[SCAN] Na2CuF4 (space group P21/c), +2% uniaxial strain along [010]: net spin moment = 0.14 μ_B/atom
[DFT-LDA] MnFePtNi (space group Cmmm), at 3 GPa (remark: doubtful): net spin moment = 0.79 μ_B/atom
[PBE+U] GdMn6Ge6 (space group P6/mmm): net spin moment = 0.38 μ_B/atom
[TPSS] Fe2CoNi (space group P4/mmm), ε_biax = +1% in the (100) plane: net spin moment = 1.97 μ_B/atom
[DFT (PBEsol)] TiSi2C2Sn (space group P3m1), pressure: 8 GPa: net spin moment = 0.04 μ_B/atom
[PW91] CrBiMoSb3 (space group Pm), +1.2% uniaxial deformation along [100]: net spin moment = 0.80 μ_B/atom
[LAK] MnPdTe2 (space group P-3m1): net spin moment = 0.91 μ_B/atom
[DFT (PBE)] Fe3Pd7Ga4 (space group R3): net spin moment = 0.71 μ_B/atom
[DFT (PBEsol)] TiSn (space group P-3m1): net spin moment = 0.50 μ_B/atom
[r2SCAN meta-GGA] LiMnSbO4 (space group P4322): net spin moment = 0.00 μ_B/atom
[DFT (PBE)] CoFe (space group P-6m2), ε_biax = -1% in the (0001) plane: net spin moment = 2.04 μ_B/atom; vs observed: unstrained CoFe (CuZn type, Pm-3m): saturation moment per atom 2.35 μB (0 K, ordered state)
[MS2] CoCu (space group R-3m), +0.75% uniaxial deformation along [11-20]: net spin moment = 0.88 μ_B/atom
[WC] WMnB8 (space group P2/m), lattice parameters set to CrMnB8 values: net spin moment = 0.06 μ_B/atom
[LDA (VWN)] LuMn5 (space group P6/mmm), lattice parameters set to LuNi5 values: net spin moment = 0.00 μ_B/atom
[SCAN] VO2 (space group I41/amd): net spin moment = 0.33 μ_B/atom
[PBE+U] monoclinic double perovskite Sr2CoWO6: net spin moment = 0.30 μ_B/atom